Formula, Symmetry, Functional, Result
Y₂PtAu, Amm2, r2SCAN meta-GGA, field gradient Vzz (Pt) -13.4 ×10²¹ V/m²; field gradient's asymmetry (Pt) 0.81; field gradient Vzz (Au) -17.0 ×10²¹ V/m²; field gradient's asymmetry (Au) 0.85; quadrupole coupling size (Au) 225 MHz; highest NQR line (Au) 126 MHz
Fe₅Si, P3̄m1, r²SCAN+SOC, "orbital moments (spins along c, Si) -0.002 μB; orbital moments (spins along a, Si) -0.002 μB"